Task: estimate the r2SCAN meta-GGA result for Cu4Ge2TeSSe4 in Cm (2 + 2 superlattice).
Answer: atomic volume 22 Å3/atom

Task: estimate the MS2 result for IrCoSi in P4/nmm (remark: doubtful: it includes the strain energy of another functional's geometry).
Answer: formation energy from the elements -0.3 eV atom⁻¹

Q: What does PET-MAD-S 1.6 (machine-learned potential) give for Hf$_3$Zr$_3$GeBi$_2$ in P$\bar{6}$, #174 (1 + 1 superlattice)?
A: The G$_{Hill}$ is 39.40 GPa, the Hill-averaged Young's modulus is 104.7 GPa, the c$_{11}$ is 146.9 GPa, the c$_{12}$ is 86.00 GPa, the c$_{13}$ is 79.65 GPa and the c$_{33}$ is 133.7 GPa.

Q: What does DFT (PBEsol) give for ordered CaMo$_{0.5}$W$_{0.5}$O$_4$ in I$\bar{4}$, #82 (1 + 1 superlattice)?
A: The formation energy from the elements is -2.6 eV atom⁻¹.

Q: What does DFT-LDA give for Cu$_3$CoCd$_2$Mg$_2$ in P4/mmm, #123 (2 + 2 superlattice)?
A: The electronic DOS in a window of about ±0.4 eV centered on the Fermi energy is 0.508 states/eV per atom and the spin polarization P close to the Fermi level is -19.30 %.

Task: estimate the HLE17 result for a free-standing 2D crystal of ZrSeHI (two layers, turned 180°, Se over H) (remark: doubtful).
Answer: EA 4.0 eV

Task: estimate the r²SCAN+rVV10 result for MoTiS$_2$Te$_2$ in P3m1, #156.
Answer: electronic DOS in a window of about ±0.4 eV centered on the Fermi energy 0.360 states/eV per atom

Q: What does DFT-LDA give for ordered Sc$_{0.5}$In$_{0.25}$Al$_{0.25}$N in Pm, #6 (remark: doubtful: it includes the strain energy of another functional's geometry)?
A: The formation energy from the elements is -1.6 eV atom⁻¹.